First-principles data

Within PET-OMat-S (machine-learned potential), an indium dopant on a mercury site in HgZn2S3 (P63mc, #186) (substituted fraction x = 1/6) is found to have an energy of substitution of -0.66 eV.
Nb substituting for Ta in TaWSe4 (P-6m2) (1 in 4) was studied in PBE+D3(BJ), where its energy of substitution equals -0.17 eV.
Within PBE, In substituting for Si in tetragonal WSi2 (I4/mmm) (1 in 18) is found to have an energy of substitution of 2.45 eV.
A tin dopant on an aluminum site (next to 1 Al and 3 Te) in a sheet of ordered AlTe0.5Se0.5 (substituted fraction x = 1/18) was studied in PET-OMat-S (machine-learned potential), where its energy of substitution equals 0.64 eV.
Within WC, a tin dopant on a gallium site in ordered In0.25Ga0.75As (P-43m, #215) (substituted fraction x = 1/12) (remark: doubtful: it includes the strain energy of another functional's geometry) is found to have an energy of substitution of 1.05 eV.
A cadmium dopant on a lithium site in LiHg3 (P63/mmc, #194) (doped at 1 in 6, biaxially strained by +1.2% in the (0001) plane) was studied in PBEsol, where its energy of substitution equals 1.02 eV.
Within MACE-MPA-0 (machine-learned potential), a zinc dopant on a gallium site (6-fold site) in α-Ga4GeO8 (substituted fraction x = 1/8) is found to have an energy of substitution of 2.62 eV.
An indium dopant on a copper site in CuO (cupric oxide) (P42/mmc, #131) (substituted fraction x = 1/16) was studied in MACE-MPA-0 (machine-learned potential), where its energy of substitution equals -0.96 eV.
Within PET-OMAD-S (machine-learned potential), a vanadium dopant on a titanium site in TiNiSi2 (Pmmm, #47) (substituted fraction x = 1/8) is found to have an energy of substitution of 0.60 eV.
A silicon dopant on an indium site in InGaAlN3 (Imm2, #44) (substituted fraction x = 1/5) was studied in PBE (remark: doubtful: it includes the strain energy of another functional's geometry), where its energy of substitution equals -1.61 eV.
Within PBEsol, Mn substituting for Li (site 2 of 3) in Li6O2ClBr (P4/mmm) (1 in 18) is found to have an energy of substitution of 3.39 eV.
Within PBEsol, Ga substituting for Si in HfSiC2 (Cmc21) (under +1.5% of biaxial strain in the (10-10) plane (on the ordered crystal's own axes), 1 in 8) is found to have an energy of substitution of 1.65 eV.
A lead dopant on an indium site in CuInSSe (P3m1, #156) (substituted fraction x = 1/9) was studied in SevenNet-0 (machine-learned potential), where its energy of substitution equals 0.47 eV.
Within PBE+D3(BJ), Mg substituting for Ag in rock-salt AgBr (Fm-3m) (1 in 16) (remark: doubtful: it includes the strain energy of another functional's geometry) is found to have an energy of substitution of -1.44 eV.
Within PBEsol, Bi substituting for V in rutile VO2 (P42/mnm) (1 in 8) (remark: doubtful: two programs disagree under PBEsol) is found to have an energy of substitution of 4.75 eV.
An antimony dopant on a zirconium site in Ba2ZrTiO6 (Fm-3m, #225) (substituted fraction x = 1/4) was studied in r2SCAN (remark: doubtful), where its energy of substitution equals 7.57 eV.
Within r²SCAN+D3(BJ), a silicon dopant on a phosphorus site in GaP (gallium phosphide) (substituted fraction x = 1/16) (remark: doubtful: it includes the strain energy of another functional's geometry) is found to have an energy of substitution of 2.05 eV.
A selenium dopant on an arsenic site in Ag3As (silver arsenide) (P63cm, #185) (substituted fraction x = 1/6) was studied in PET-OMat-S (machine-learned potential), where its energy of substitution equals -0.16 eV.
Within PBEsol, a tungsten dopant on a niobium site in TaNb2CN2 (P-6m2, #187) (substituted fraction x = 1/8) is found to have an energy of substitution of 0.50 eV.
A tantalum dopant on a niobium site in cubic pyrochlore calcium pyroniobate (substituted fraction x = 1/8) was studied in PET-OMat-S (machine-learned potential), where its energy of substitution equals -1.27 eV.
Within PBEsol, a copper dopant on a nickel site (site 3 of 3) in PdNi3Si4 (Pm, #6) (substituted fraction x = 1/12) is found to have an energy of substitution of 1.23 eV.
A cobalt dopant on an aluminum site (next to 6 Al, 1 Cu and 4 Pt) in PtCuAl3 (P-3m1, #164) (substituted fraction x = 1/18) was studied in PBE, where its energy of substitution equals 1.42 eV.
A gallium dopant on a germanium site (site 1 of 4) in Sn3Ge4SeTe6 (Cm, #8) (substituted fraction x = 1/12) was studied in rev-vdW-DF2 (remark: doubtful: it includes the strain energy of another functional's geometry), where its energy of substitution equals 0.04 eV.
Within MACE-MPA-0 (machine-learned potential), Zr substituting for Bi in LaBiAl2O6 (R32) (1 in 4) is found to have an energy of substitution of -3.86 eV.